DFT results

At the r2SCAN level, Co8Ir2Ni (C2/m) shows an average Ir-site bond length (12 nearest neighbors) of 2.583 Å.